Calculations on a gallium-for-zirconium substitution paired with a carbon-for-oxygen substitution in monoclinic zirconia (charge +2, spin 1/2, on the O site with 3 Zr at a mean 2.09 Å, about C1 symmetry, nucleus: Zr with 7 O at 2.05 to 2.30 Å, 3.47 Å from the atom with the most spin) with HSE06 hybrid DFT (remark: the isotropic part is numerically unsure by about 3 MHz; the isotropic part lacks core polarization) yield an isotropic ⁹¹Zr hyperfine coupling a of -13.1 MHz.